clean Cu(111), surface Cu atom (bonded to 2 H and 9 Cu; 0.1 Å above the adsorbate-free surface's top heavy atom; one of 2 alike) beside reacted H2 (split into 2 × H (on Cu)), adsorbed at a surface density of 1.14 × 10¹⁴ per cm²
functional: r²SCAN ΔSCF on r²SCAN+rVV10 geometries
remark: other products may be lower
core-level Cu 2p3/2 binding energy (from the Fermi level, calibrated to one measured line): 932.73 eV
core-level Cu 2p3/2 binding-energy shift (relative to the substrate's own line): -0.07 eV
initial-state part of the Cu 2p3/2 shift (relative to the substrate's own line): -0.09 eV
final-state (screening) part of the Cu 2p3/2 shift (relative to the substrate's own line): 0.02 eV